First-principles data

When the etch step (*O)3SiF + HF(g) + H2O(g) → (*O)2SiF2 + *OH + H2O(g) (HF breaking the Si-O back bond, with H2O as the proton's relay) on a-SiO₂ with a free-OH surface coverage of 1.4 groups/nm² (at the Si that starts bonded to F at 1.58, O at 1.63, O at 1.63 and O at 1.65 Å, whose 1.65 Å bond breaks, 1.45 nm² cell) is calculated with HSE06-D3(BJ)//r2SCAN+rVV10 (remark: not checked against measurements; one patch of a glass that a learned potential made; one site of one small amorphous model; the surface is metastable, as it has a lower form), the E_coads (both molecules before reaction, negative when bound) is -1.05 eV and the E(separated products) − E(separated reactants) at the best site found is -2.04 eV. We ran HSE06-D3(BJ)//r2SCAN+rVV10 with a ωB97M-V cluster correction on the etch step (*N)2(*NH)SiBr + HF(g) + H2O(g) → (*N)2SiBrF···*NH2 + H2O(g) (HF adding across the Si-N back bond (to *NH), with H2O as the proton's relay) on β-phase Si₃N₄ (0001) surface functionalized with NH₂ at 6.0 groups/nm² and NH at 6.0 groups/nm² (1.50 nm² cell) (remark: not checked against measurements; a proton is already shared or passed in the adsorbed state) and found that its E_coads (both molecules before reaction, negative when bound) is -1.25 eV. When the etch step (*Ge)(*Si)(*SiH)GeF + HF(g) + H2O(g) → (*Si)(*SiH)GeF2 + *GeH + H2O(g) (HF breaking the Ge-Ge back bond, with H2O as the proton's relay) on Si₀.₅Ge₀.₅(100)-(2×1):H (one H per dimer atom) (at the Ge that starts bonded to F at 1.77, Si at 2.40, Si at 2.47 and Ge at 2.44 Å, whose 2.44 Å bond breaks, 1.22 nm² cell) is calculated with RPBE//r2SCAN+rVV10 (remark: not checked against measurements; one random arrangement of the alloy), the E_coads (both molecules before reaction, negative when bound) is -0.44 eV, the reaction energy ΔEr (free reactants → free products) is 0.56 eV, the ΔE_rxn from isolated reactants to adsorbed products (before desorption) is 0.53 eV and the desorption energy of the gas-phase product is 0.02 eV. When the etch step (*Ge)GeHF2 + HF(g) + H2O(g) → *GeH + GeHF3(g) + H2O(g) (HF breaking the last Ge-Ge back bond, with H2O as the proton's relay) on slab of Ge(111) whose top-layer atoms are each capped with one H (1.25 nm² cell) is calculated with HSE06-D3(BJ)//r2SCAN+rVV10 with a ωB97M-V cluster correction (remark: not checked against measurements), the E_coads (both molecules before reaction, negative when bound) is -0.86 eV, the reaction energy ΔEr (free reactants → free products) is 0.10 eV, the ΔE_rxn from isolated reactants to adsorbed products (before desorption) is -0.31 eV and the energy required to desorb both gaseous products is 0.42 eV.